monoclinic hafnium oxide (space group P2_1/c, no. 14), Nb–Sr defect pair (Nb(Hf)–Sr(Hf)), charge 0, spin 1/2, about C1 symmetry, nucleus: Hf with 7 O at 2.03 to 2.28 Å, 3.89 Å from the atom with the most spin by DD-PBE0 on HSE06 geometries (remark: this charge is never the stable one; the isotropic part lacks core polarization) -> Hf-177 isotropic HFCC 6.20 MHz, ¹⁷⁷Hf dipolar HFC A_dip (A∥ = A_iso + 2A_dip) 3.10 MHz